DFT results

At the r2SCAN meta-GGA level, Os on Hf's site in monoclinic HfO2 in P21/c (net spin 1 μB at charge -3 and 0 μB at charge -4, in a metastable form at charge -3) (remark: one charge is never the lowest (negative U)) shows a configuration-coordinate difference ΔQ between the q = -3 and q = -4 equilibrium geometries of 2.15 amu^½ Å and a maximum displacement of any atom between the q = -3 and q = -4 geometries of 0.13 Å.

At the HSE06 hybrid DFT level, interstitial Li in α-quartz SiO2 in P3221 (net spin 0 μB at charge +1 and 1 μB at charge 0) (remark: one charge is never the lowest (negative U)) shows a configuration-coordinate difference ΔQ between the q = +1 and q = 0 equilibrium geometries of 4.55 amu^½ Å and a maximum displacement of any atom between the q = +1 and q = 0 geometries of 0.55 Å.